compound	space group	functional	total magnetic moment per atom [μ_B/atom]
SrY2Se4	Pnma	r²SCAN+rVV10	0.00